Computed values

| compound | symmetry | functional | enthalpy of formation [eV per atom] |
|---|---|---|---|
| Gd$_2$Mg$_3$Ni$_2$ | Cmmm, no. 65 | r2SCAN | -0.21 |
| V2Ni3Pt4 | C2/m | r2SCAN | -0.41 |
| Ba4Au3In | Pmm2 | r2SCAN | -0.69 |
| Rb3TlTe4 | Immm | r2SCAN+rVV10 | -0.76 |
| ordered TiNi$_2$Ga$_{0.5}$Al$_{0.5}$ | P$\bar{3}$m1, no. 164 | r2SCAN | -0.54 |
| Sb3SeCl7 | Cm | r2SCAN+rVV10 | -0.92 |
| CaMg2Pd9 | P4/mmm | r2SCAN | -0.48 |
| InNbO$_4$ | Cmmm, no. 65 | r2SCAN | -2.46 |
| Zr$_2$Pd | I4/mcm, no. 140 | r2SCAN | -0.47 |
| Sc4MnAl3 | Pmmm | r2SCAN | -0.38 |
| Rb$_4$H$_2$BrCl | P2/m, no. 10 | r2SCAN+rVV10 | -1.19 |
| Rb$_3$K$_3$Te$_2$S$_4$ | P$\bar{6}$2m, no. 189 | r2SCAN+rVV10 | -1.06 |
| FeOF | Pmc2$_1$, no. 26 | r2SCAN+U | -2.11 |
| RbSr$_2$SbO$_5$ | Immm, no. 71 | r2SCAN | -2.40 |
| Sr$_2$RhPt$_3$Bi$_4$ | P$\bar{4}$m2, no. 115 | r2SCAN+rVV10 | -0.56 |
| Rb4FeSe4 | P42/nmc | r2SCAN+rVV10 | -1.05 |